First-principles data

Task: estimate the DFT-PBEsol result for substitutional Nb_Al in the a-Al2O3-based stack between Mo(110) electrodes, O excess 6.2 nm⁻² (interface 1, 2.1 Å from the electrode's outer plane, site bound to 5 O, 8.9×10¹³ /cm²) (remark: one site in one model; only its sign was checked against measurements).
Answer: Δφ_bn (positive if EWF rises) 0.07 eV

Q: What does LAK give for an O vacancy in a stack of amorphous SiO2 between TiN(001) electrodes with 1.7 more O per nm² (1.9 Å from the electrode's outer plane at interface 2, at a site bonded to 1 Si + 1 Ti, 8.6×10¹³ per cm²) (remark: one site in one model; only its sign was checked against measurements)?
A: The Δφ_bn (positive if EWF rises) is 0.21 eV.

Task: estimate the hybrid DFT (HSE06) result for Al on W's site in a stack of orthorhombic Hf0.5Zr0.5O2 between W(001) electrodes with 6.0 more O per nm² (outermost electrode layer at interface 1, site coordinated by 2 O + 6 W, 7.5×10¹³ cm⁻²) (remark: one site in one model; only its sign was checked against measurements).
Answer: Δφ_bn (positive if EWF rises) -0.17 eV

Task: estimate the hybrid DFT (HSE06) result for interstitial O in a stack with an a-HfO2 dielectric, TaN(001) top and bottom electrodes and 4.8 extra O per nm² (N = 8.0×10¹³ cm⁻², inside the electrode at 3.2 Å from interface 1) (remark: one site in one model; includes a wider rearrangement of the stack; only its sign was checked against measurements).
Answer: Δφ_bn (positive if EWF rises) 0.03 eV